First-principles data

methylated amorphous SiO₂ with 2.8 Si-CH₃/nm² and 1.4 OH/nm² (model of SiOCH), reaction O-H* + Hf(OiPr)4 → O-Hf(OiPr)3* + iPrOH (Hf(OiPr)4 = tetraisopropoxohafnium), 1.45 nm² surface unit cell, gas-phase pressure of 10 Pa
functional: transition-state theory on optB88-vdW//r2SCAN+rVV10
remark: not checked against measurements; one patch of a glass that a learned potential made; the slab may have a lower form
activation energy from the local Arrhenius slope for gaseous product desorption at 250 °C: 0.98 eV
log10 of the desorption rate constant of the gaseous product in s⁻¹ at 250 °C: 8.2

NH₂/NH-terminated amorphous Si₃N₄ (4.3 NH₂/nm², 4.3 NH/nm²), reaction NH2* + CF3COOH → O2CCF3* + NH3, 1.16 nm² surface unit cell, gas-phase pressure of 10 Pa
functional: transition-state theory on ωB97M-V//r2SCAN+rVV10
remark: not checked against measurements; its edge-sharing tetrahedra may be unusually reactive; one patch of a glass that a learned potential made; the slab has a lower form
activation energy from the local Arrhenius slope for gaseous product desorption at 250 °C: 0.38 eV
log10 of the desorption rate constant of the gaseous product in s⁻¹ at 250 °C: 11.4